LuNiSn4 [Cmmm] (at the r2SCAN equilibrium geometry, lattice constants ordered a < c < b) was studied in PBEsol, where its ρλ along the a axis at constant λ equals 13.0 ×10⁻¹⁶ Ω m², its ρ₀λ product along b (constant mean free path approximation) equals 47.1 ×10⁻¹⁶ Ω m², its resistivity–mean free path product for transport along c, constant-λ approximation equals 16.7 ×10⁻¹⁶ Ω m² and its ρλ product (constant mean free path, from the direction-averaged conductivity) equals 19.0 ×10⁻¹⁶ Ω m².